{"compound": "Mg6ZnS2Se5", "space_group": "No. 160", "method": "PBEsol", "B_0 [GPa]": 52}